Computed values

* wurtzite GaN, Sn<sub>Ga</sub>–F<sub>i</sub>, charge +1, spin 1/2, about C1 symmetry, nucleus: N with 3 Ga at 1.89 to 1.95 Å and 1 F at 2.16 Å, with the most spin: HSE06 ¹⁴N A-tensor eigenvalue of smallest magnitude -6.83 MHz, intermediate-magnitude principal value of the ¹⁴N hyperfine tensor -7.00 MHz, A(¹⁴N) principal value (largest in magnitude) 110 MHz, core-polarization correction to the ¹⁴N Fermi-contact hyperfine coupling -40.0 MHz
* wurtzite AlN (P6<sub>3</sub>mc), Be<sub>Al</sub>–H<sub>i</sub>, charge -1, spin 1/2, about Cs symmetry, nucleus: N with 1 Be at 1.86 Å, 3 Al at 1.87 to 1.91 Å and 1 H at 2.01 Å, 2.01 Å from the atom with the most spin, mean of 2 alike: HSE06 (remark: this charge is never the stable one) ¹⁴N A-tensor eigenvalue of smallest magnitude 14.8 MHz, intermediate-magnitude principal value of the ¹⁴N hyperfine tensor 14.8 MHz, A(¹⁴N) principal value (largest in magnitude) 28.5 MHz, core-polarization correction to the ¹⁴N Fermi-contact hyperfine coupling -4.14 MHz
* beta-Si3N4 (P63/m), C on Si's site next to Mg on Si's site, charge -1, spin 1/2, about C1 symmetry, nucleus: N with 2 Si at 1.68 Å and 1 Mg at 1.97 Å, 2.59 Å from the atom with the most spin: HSE06 ¹⁴N A-tensor eigenvalue of smallest magnitude 10.5 MHz, intermediate-magnitude principal value of the ¹⁴N hyperfine tensor 10.7 MHz, A(¹⁴N) principal value (largest in magnitude) 49.5 MHz, core-polarization correction to the ¹⁴N Fermi-contact hyperfine coupling -12.6 MHz